| crystal | symmetry | theory | product of resistivity and electron mean free path along the least favourable axis [×10⁻¹⁶ Ω m²] | spin polarisation of the current [%] |
|---|---|---|---|---|
| rhombohedral Rb4IO6 | No. 167 | DFT-r2SCAN | 292 | -100 |